Calculated properties

Within r2SCAN, perovskite DyRhO3 (021) is found to have a surface energy of 2.01 J/m2.
Within r2SCAN, monoclinic ordered BeGeAs1.5P0.5 (11-1) (C2, no. 5) is found to have a surface energy of 0.96 J/m2.
orthorhombic HfFeAl (100) (Cmcm, no. 63) was studied in r2SCAN, where its surface energy equals 2.26 J/m2.
Within r2SCAN, cubic V8C7 (100) (P4_332, no. 212) is found to have a surface energy of 1.89 J/m2.
triclinic MnGa7Si8O28 (10-1) (P1, no. 1) was studied in r2SCAN, where its surface energy equals 1.01 J/m2.
rhombohedral Y3MnCo8 (0001) (R-3m, no. 166) was studied in r2SCAN, where its surface energy equals 1.51 J/m2.
The (111) surface of IrGa3 (P42/mnm) was studied in r2SCAN, where its surface energy equals 0.80 J/m2.
cubic neodymium zirconate (110) (Fd-3m, no. 227) was studied in r2SCAN, where its surface energy equals 1.41 J/m2.
Within r2SCAN, chalcopyrite CuBSe2 (102) is found to have a surface energy of 0.38 J/m2.
orthorhombic Cs10BiAsS8Cl4 (101) (Imm2, no. 44) was studied in r2SCAN, where its surface energy equals 0.14 J/m2.
α-hafnium (10-12) was studied in r2SCAN, where its surface energy equals 2.13 J/m2.
orthorhombic zirconium pentatelluride (041) (Cmcm, no. 63) was studied in rev-vdW-DF2, where its surface energy equals 0.24 J/m2.
hexagonal LaCu5Sn (10-13) (P6_3/mmc, no. 194) was studied in r2SCAN, where its surface energy equals 1.32 J/m2.
Within r2SCAN, the (112) surface of TaGe (Cmcm) is found to have a surface energy of 0.83 J/m2.
orthorhombic K2AgVS4 (012) (Fddd, no. 70) was studied in r2SCAN, where its surface energy equals 0.21 J/m2.
Within r2SCAN, tetragonal tantalum arsenide (114) (I4_1md, no. 109) is found to have a surface energy of 2.14 J/m2.
Within r2SCAN, cubic Ca7MgF16 (110) (Fm-3m, no. 225) is found to have a surface energy of 0.65 J/m2.
Within r2SCAN+rVV10, monoclinic Ta2VS6 (010) (Cm, no. 8) is found to have a surface energy of 1.67 J/m2.
Within r2SCAN, the (331) surface of Hf3Zr6N (Cmc21) is found to have a surface energy of 1.89 J/m2.
gamma-lithium thiophosphate (110) was studied in r2SCAN, where its surface energy equals 0.25 J/m2.
tetragonal Hf2MnSi2 (211) (P4/mbm, no. 127) was studied in r2SCAN, where its surface energy equals 1.96 J/m2.
Within r2SCAN, trigonal LiBi9Si6O26 (01-12) (P3, no. 143) (remark: may be polar) is found to have a surface energy of 0.83 J/m2.
Within r2SCAN, the (10-11) surface of YCo3Ni2 (P6/mmm) is found to have a surface energy of 2.15 J/m2.
orthorhombic ZrTa2C (041) (Cmmm, no. 65) was studied in r2SCAN+rVV10, where its surface energy equals 2.99 J/m2.
Within r2SCAN+rVV10, hexagonal Sr5Bi3 (0001) (P6_3/mcm, no. 193) is found to have a surface energy of 0.56 J/m2.
Within r2SCAN, hexagonal Al3BC (0001) (P6_3cm, no. 185) (remark: may be polar) is found to have a surface energy of 1.84 J/m2.
Within r2SCAN, orthorhombic TiCu2 (110) (Cmcm, no. 63) is found to have a surface energy of 2.12 J/m2.
Within r2SCAN, the (11-2) surface of η6-Cu5Sn4 (C2) is found to have a surface energy of 0.89 J/m2.
Within r2SCAN, the (111) surface of Si3As4 (P-43m) (remark: may be polar) is found to have a surface energy of 0.80 J/m2.
Within r2SCAN, monoclinic PtIn (40-1) (C2/m, no. 12) is found to have a surface energy of 1.15 J/m2.
Within r2SCAN, the (111) surface of ScGe (Cmcm) is found to have a surface energy of 1.07 J/m2.
Within r2SCAN+rVV10, the (201) surface of Sc4As3S (Cmmm) is found to have a surface energy of 0.85 J/m2.